DFT results

r²SCAN+rVV10 run on wurtzite GaN doped with 16.7% Sc on the cation sites, zero pressure, single Ga40Sc8N48 SQS realization, lowest switching path found with all atoms free to move independently, 48 f.u. (remark: not checked against measurements) finished: switching barrier = 103.2 meV per formula unit
r2SCAN run on Ru (elemental ruthenium) [P6_3/mmc], lithium diffusion via vacancies, substitutional on the Ru site, paired with V_Ru (remark: not checked against measurements) finished: migration barrier (in all three dimensions) = 1.94 eV, top of the highest hop in which the guest moves (above the lowest guest-vacancy pair) = 0.61 eV, solute-vacancy binding energy (positive if they attract) = 0.20 eV
LDA run on tetragonal P42/nmc HfO2 with Gd substituting 12.5% of the cation sites and charge-compensating vacancies on 3.12% of the O sites, εxx = εyy = -2% referred to the polar phase's (001) plane, this phase's own lowest-energy orientation, one SQS realization, Hf28Gd4O62 (remark: the same calculation in r2SCAN+rVV10 missed its lab check; the tetragonal cell is distorted, and is tetragonal only on average) finished: mean static permittivity (at fixed strain) = 29.4, static permittivity normal to the film (at fixed strain, with its fourfold axis along the film's normal) = 26.3, lowest principal static permittivity (at fixed strain) = 26.1, middle principal static permittivity (at fixed strain) = 30.7, highest principal static permittivity (at fixed strain) = 31.2
r²SCAN+rVV10 run on amorphous Si3N4 surface with 4.3 NH2 nm⁻² and 4.3 NH nm⁻², reaction N-H* + MoCl5 → N-MoCl4* + HCl at a full inhibitor layer of 1,2-ethanedithiol (bound by ethanedithiol + NH2* → C2H5S2* + NH3; 3.4 per nm²), A = 1.16 nm² per cell (remark: one patch of a glass that a learned potential made; the reference layer relaxed to a lower form; the slab has a lower form) finished: Bader charge of the reacting N atom at the transition state = -1.92 e, Bader charge of the reacting H atom at the transition state = 0.42 e, Bader charge of the reacting Mo atom at the transition state = 2.07 e, Bader charge of the reacting Cl atom at the transition state = -0.59 e
ωB97X-D3(BJ) run on complex formed between HfCl4 and Si(NH2)(OSiH3)3 in the gas phase before they react to yield Hf(NH2)Cl3 and SiCl(OSiH3)3, singlet; second reactant: a molecular model of an amino group on oxide; surface modeled: silicon oxynitride finished: Si-Cl distance (bond that the reaction forms) = 3.46 Å, Si-Cl Mayer bond order (bond that the reaction forms) = 0.04
PBE0-D3(BJ)//ωB97X-D3(BJ) run on gas-phase dissociative ionization e⁻ + In(tBu)3 → In(tBu)2⁺ + tBu + 2 e⁻ (remark: not checked against measurements) finished: thermochemical threshold energy at 0 K = 7.35 eV
harmonic transition-state theory on r²SCAN+rVV10//rev-vdW-DF2 run on decomposition of adsorbed IrCl to Ir and Cl adatoms on Ir(111) precovered with 9.7 × 10¹⁴ O atoms/cm², in-plane cell area 1.03 nm² (remark: the same calculation in rev-vdW-DF2 missed its lab check on clean surfaces' barriers; the layer rearranges into a higher form than its reference, and a lower one may exist; the barrier may be too high, as the path starts above the reactants' lowest state; the saddle has no imaginary mode on a rigid slab; the search may have missed a lower arrangement of the layer) finished: log10 of the forward rate constant in s⁻¹ (200 °C) = -9.8, log10 of the forward rate constant in s⁻¹ (300 °C) = -6.0, log10 of the forward rate constant in s⁻¹ (400 °C) = -3.2, log10 of the backward rate constant in s⁻¹ (300 °C, per site at unit coverages) = -0.2
ωB97M-V//ωB97X-D3(BJ) run on gas-phase dissociative ionization e⁻ + WOCl4(SMe2) → WOCl3(SMe2) + Cl⁺ + 2 e⁻ (remark: not checked against measurements) finished: thermochemical threshold energy at 0 K = 15.23 eV